First-principles data

K6CdTe4 (P63mc)
functional: r²SCAN+D3(BJ)
remark: doubtful: it includes the strain energy of another functional's geometry
energy of formation: -1.16 eV/atom